Q: What does r2SCAN give for ScRu₃Ga₂ (Cmmm, #65)?
A: The states at the Fermi level is 0.70 per eV per atom.

Q: What does r2SCAN give for FeRh₄Ir (Pmmm, #47)?
A: The states at the Fermi level is 1.25 per eV per atom.